Calculated properties

At the HSE06 level, K2BiNbO6 in Pmc21 shows a computed VBM–CBM gap of 0.9 eV.

According to r2SCAN, the (0001) surface of Ta2Pt2C in P-3m1 has a work function of 4.3 eV.

According to r2SCAN, Sc3Hf2Sn3 in Pnma has a volumetric mass density of 7.63 g/cc, a decomposition energy (negative if stable) of 58 meV atom⁻¹, an E$_{coh}$ per atom of 4.89 eV atom⁻¹ and a Fermi-level density of states of 0.64 per eV per atom.

At the r2SCAN+rVV10 level, hexagonal Mo$_{3}$AsTe$_{3}$ in P6$_{3}$/m shows a net spin moment of 0.2 μ_B/atom.